DFT results

O vacancy with 2 N in place of 2 O beside it near the interface of amorphous Al2O3 on amorphous InGaZn4O7, 0.2 Å into the amorphous Al2O3 from interface 1
functional: HSE06
remark: one site in one model; includes a wider rearrangement of the stack; its depth differs with its charge; this method missed its lab check
+3/+2 trap level above the valence band edge of amorphous InGaZn4O7: 1.61 eV
+2/0 trap level above the valence band edge of amorphous InGaZn4O7: 1.95 eV

W_Zn + H near the interface of amorphous HfO2 on amorphous InGaZn4O7, 0.3 Å into the amorphous HfO2 from interface 1
functional: r2SCAN
remark: one site in one model; one charge is only metastable; the glass itself may hold the carrier; the passivant doesn't stay bonded at the defect; includes a wider rearrangement of the stack; the same calculation in HSE06 missed its lab check
+5/+4 trap level above the valence band edge of amorphous InGaZn4O7: 2.02 eV